Simulation summary

Pb3GeSe4 (I4/mmm)
functional: r2SCAN
E_onset (α = 10 μm⁻¹): 1.351 eV
reflectivity at 589 nm: 54.61 %
optical constant n at 589 nm: 5.698
k (589 nm): 2.313
optical constant n at 193 nm: 0.812
k (193 nm): 1.435

Ag2AsOF5 (Imm2), under biaxial strain of +2% in the (001) plane, other dimensions fixed
functional: r2SCAN
E_onset (α = 10 μm⁻¹): 5.669 eV
reflectivity at 589 nm: 5.276 %
optical constant n at 589 nm: 1.596
k (589 nm): 0.027
optical constant n at 193 nm: 1.719
k (193 nm): 0.268

LiBiO2 (P4/nmm)
functional: HSE06+D3
E_onset (α = 10 μm⁻¹): 1.856 eV
reflectivity at 589 nm: 16.50 %
optical constant n at 589 nm: 2.176
k (589 nm): 0.580
optical constant n at 193 nm: 1.992
k (193 nm): 1.174

Ba3ZnSe4 (R-3c), +0.8% axial strain in the [0001] direction
functional: evGW@r2SCAN
E_onset (α = 10 μm⁻¹): 3.929 eV
reflectivity at 589 nm: 15.19 %
optical constant n at 589 nm: 2.277
k (589 nm): 0.000
optical constant n at 193 nm: 2.802
k (193 nm): 1.451

SiC2N4 (Pn-3m)
functional: PBEsol
E_onset (α = 10 μm⁻¹): 4.326 eV
reflectivity at 589 nm: 8.052 %
optical constant n at 589 nm: 1.792
k (589 nm): 0.000
optical constant n at 193 nm: 1.153
k (193 nm): 1.180

Cs2PdCdBr6 (I4/mmm)
functional: HSE06
E_onset (α = 10 μm⁻¹): 2.646 eV
optical constant n at 589 nm: 2.150
k (589 nm): 0.000
optical constant n at 193 nm: 2.006
k (193 nm): 0.206

Pb6S2SeTe3 (C2/m)
functional: MN12-SX
E_onset (α = 10 μm⁻¹): 2.009 eV
reflectivity at 589 nm: 49.19 %
optical constant n at 589 nm: 5.605
k (589 nm): 0.704
optical constant n at 193 nm: 0.821
k (193 nm): 1.673

Cd4SSeTe2 (I-42m)
functional: HSE06
E_onset (α = 10 μm⁻¹): 2.703 eV
reflectivity at 589 nm: 23.47 %
optical constant n at 589 nm: 2.838
k (589 nm): 0.319
optical constant n at 193 nm: 2.026
k (193 nm): 2.244

ordered Cd0.25Zn0.75O (R-3m), biaxially strained by +1% in the (0001) plane
functional: PBEsol
E_onset (α = 10 μm⁻¹): 2.461 eV
reflectivity at 589 nm: 21.07 %
optical constant n at 589 nm: 2.652
k (589 nm): 0.320
optical constant n at 193 nm: 2.300
k (193 nm): 0.917

Hg2GeTe4 (I-42m)
functional: MS0
E_onset (α = 10 μm⁻¹): 1.460 eV
reflectivity at 589 nm: 35.27 %
optical constant n at 589 nm: 3.401
k (589 nm): 1.284
optical constant n at 193 nm: 1.544
k (193 nm): 1.803

Cd5Sn2S7 (C2/m), 2 GPa
functional: r2SCAN
E_onset (α = 10 μm⁻¹): 1.365 eV
reflectivity at 589 nm: 40.83 %
optical constant n at 589 nm: 4.062
k (589 nm): 1.355
optical constant n at 193 nm: 1.452
k (193 nm): 1.951

Bi6O8S (R-3)
functional: r2SCAN
E_onset (α = 10 μm⁻¹): 3.006 eV
reflectivity at 589 nm: 22.45 %
optical constant n at 589 nm: 2.801
k (589 nm): 0.000
optical constant n at 193 nm: 1.845
k (193 nm): 1.555

ordered GeS0.2Te0.8 (R-3m)
functional: mTASK
E_onset (α = 10 μm⁻¹): 0.729 eV
reflectivity at 589 nm: 75.76 %
optical constant n at 589 nm: 4.533
k (589 nm): 6.647
optical constant n at 193 nm: 0.504
k (193 nm): 1.371

LiLa2RuO6 (P2_1/c), biaxially strained by +2.4% in the (001) plane
functional: PBEsol
E_onset (α = 10 μm⁻¹): 1.904 eV
reflectivity at 589 nm: 32.44 %
optical constant n at 589 nm: 3.277
k (589 nm): 1.054
optical constant n at 193 nm: 2.274
k (193 nm): 1.282

delafossite silver aluminum oxide (R-3m), +1.5% axial strain in the [11-20] direction
functional: HLE16
E_onset (α = 10 μm⁻¹): 3.745 eV
reflectivity at 589 nm: 12.36 %
optical constant n at 589 nm: 2.084
k (589 nm): 0.000
optical constant n at 193 nm: 1.227
k (193 nm): 1.018

CaSc2HfO6 (P-6m2)
functional: HSE06
E_onset (α = 10 μm⁻¹): 5.262 eV
reflectivity at 589 nm: 11.87 %
optical constant n at 589 nm: 2.051
k (589 nm): 0.000
optical constant n at 193 nm: 2.364
k (193 nm): 0.690

KTlC2O6 (R-3)
functional: MN15
E_onset (α = 10 μm⁻¹): 6.684 eV
reflectivity at 589 nm: 5.757 %
optical constant n at 589 nm: 1.631
k (589 nm): 0.000
optical constant n at 193 nm: 2.136
k (193 nm): 0.119

SbSeBr (P3m1)
functional: rev-vdW-DF2
E_onset (α = 10 μm⁻¹): 1.800 eV
reflectivity at 589 nm: 42.33 %
optical constant n at 589 nm: 4.489
k (589 nm): 1.003
optical constant n at 193 nm: 0.805
k (193 nm): 1.528

CP2OSe2 (P2_12_12_1)
functional: HSE06+D3(BJ)
E_onset (α = 10 μm⁻¹): 1.862 eV
reflectivity at 589 nm: 38.74 %
optical constant n at 589 nm: 3.406
k (589 nm): 1.681
optical constant n at 193 nm: 1.722
k (193 nm): 0.953

AgH2OCl (Pmma)
functional: HSE06
E_onset (α = 10 μm⁻¹): 5.212 eV
reflectivity at 589 nm: 7.987 %
optical constant n at 589 nm: 1.788
k (589 nm): 0.000
optical constant n at 193 nm: 1.934
k (193 nm): 0.481

Pb3MoO6 (C2/m), under biaxial strain of -3% in the (001) plane, other dimensions fixed
functional: HSE12s
E_onset (α = 10 μm⁻¹): 2.829 eV
reflectivity at 589 nm: 24.73 %
optical constant n at 589 nm: 2.979
k (589 nm): 0.004
optical constant n at 193 nm: 2.107
k (193 nm): 1.397

MgZnBiSbN4 (Pc)
functional: DSH
E_onset (α = 10 μm⁻¹): 2.471 eV
reflectivity at 589 nm: 26.92 %
optical constant n at 589 nm: 3.157
k (589 nm): 0.000
optical constant n at 193 nm: 2.190
k (193 nm): 1.492

stannite Cu2ZnSiS4 (I-42m)
functional: r2SCAN
E_onset (α = 10 μm⁻¹): 2.972 eV
reflectivity at 589 nm: 23.61 %
optical constant n at 589 nm: 2.889
k (589 nm): 0.054
optical constant n at 193 nm: 2.408
k (193 nm): 1.490

Al7N2P5 (I-4m2), lattice fixed to that of Ga7N2P5
functional: PBEsol
E_onset (α = 10 μm⁻¹): 2.567 eV
reflectivity at 589 nm: 29.75 %
optical constant n at 589 nm: 3.384
optical constant n at 193 nm: 1.660
k (193 nm): 2.649